Simulation summary

Compound  System  Method  Remark  Stable charge with the Fermi level at the VBM of In0.5Ga0.5As [e]  Stable charge with the Fermi level at the CBM of In0.5Ga0.5As [e]
interstitial H near the interface of Al2O3 on As-terminated In0.5Ga0.5As(001)  5.0 Å into the amorphous Al2O3 from interface 1, the upper As-terminated (001) face of In0.5Ga0.5As against Al2O3, bonded to 1 O at charge +1, bonded to 2 Al at charge -1  HISS  one site in one model; shallow levels aren't counted; its depth differs with its charge  1  -1